Computed values

| crystal | space group | case | functional | remark | result |
|---|---|---|---|---|---|
| HCOOH* → HCO* + OH* over Ir(211) precovered with acetylacetonate at 1.6 nm⁻² | - | 1.82 nm² cell, acac: acetylacetonate | harmonic transition-state theory on rev-vdW-DF2 | this method missed its lab check on clean surfaces' barriers; the layer rearranges into a lower form than its reference; the layer has a lower arrangement that the search missed; counts from the reactant's rearranged layer; the top may be too high, as its layer is in a higher form than the reactant's; the search may have missed a lower arrangement of the layer | log₁₀ of the forward rate constant k_f (s⁻¹) at 200 °C 5.2; log₁₀ of the forward rate constant k_f (s⁻¹) at 300 °C 6.3; log₁₀ of the forward rate constant k_f (s⁻¹) at 400 °C 7.1 |
| Ru(0001)/bcc Ta(110) CSL heterointerface containing Cl | - | one solute atom per 0.76 nm², with Ta strained 0.2% and -1.8% to fit a 6:5 surface-cell match at 19.5° rotation | r²SCAN | not checked against measurements; an idealized interface, with no sites tried inside the Ta; the conductor would break within itself first | E_seg,FS (solute, bulk Ru substitutional site to Ru fracture surface, negative if bound) -6.37 eV |
| rhombohedral lanthanum aluminate | R-3c | Zn-for-Al substitution, charge -1, atom: Al with 6 O at 1.83 to 1.92 Å, 3.8 Å from the defect | PBEsol ΔSCF on r2SCAN geometries | such values missed their lab check, which had only other elements | Al 2p core-level shift relative to the perfect crystal -0.27 eV |
| hafnium silicate (HfSiO4) | I41/amd | defect pair of an Al-for-Si substitution and interstitial H, energetically preferred configuration in each charge state | r²SCAN | the pair may not be bound; not checked against measurements | defect relaxation volume in charge state -2 at E_F = E_VBM 9.0 Å³; relaxation volume in charge state -2 with the Fermi level at the conduction band minimum 1.1 Å³; strain derivative of the defect formation energy, dE_f/dε, for biaxial tension in the (001) plane, q = -2, E_F at the VBM -33 meV/%; strain sensitivity of the defect formation energy under [100] uniaxial tensile stress, signed minimum over orientations (q = -2, Fermi level at VBM) -27 meV/%; max. dE_f/dε over orientations (uniaxial stress ∥ [100], tensile ε > 0, q = -2, E_F = E_VBM) -4 meV/% |
| aqueous Si(OSiH3)F2-OSiH3 + OH⁻ reaction (Si–O cleavage, SiO2 cluster model) | - | associative pathway, 2 additional explicit waters, etchant concentration 1 mol/L | LC-ωPBE-D3(BJ)/SMD//B3LYP-D4 | this method missed its lab check; the change with temperature is unreliable | decadic logarithm of the Eyring–Polanyi rate per bond in s⁻¹ at 80 °C with etchant at 1 mol dm⁻³ 3.5 |
| a 2-atom Nb cluster on bare tetragonal W2N(001), of the β-Mo2N type | - | - | GGA-PBEsol | the surface is metastable, as it has a lower form; the same calculation in r2SCAN+rVV10 missed its lab check; reactions weren't searched for, so a lower one may exist | energy difference E(surface bonds broken) − E(lowest intact form) -1.25 eV |
| a-InGaO (In:Ga = 3:1) | - | O atom (bonded to 4 In at 2.15 to 2.29 Å), quenched sample no. 6, free of defects | r2SCAN with semicore states | such values missed their lab check; a learned potential made the glass | ¹⁷O quadrupolar coupling constant C_Q 2.42 MHz |
| interstitial hydrogen in amorphous In2O3 | - | N = 180 atoms, sample 5 | HSE06 (relaxed in HSE06) + transition-state theory with r2SCAN prefactors | a learned potential made the glass; the activation energy is too high, to judge by measurements | log₁₀(D₀ / cm² s⁻¹) for charge state +1, 100–400 °C -1.2 |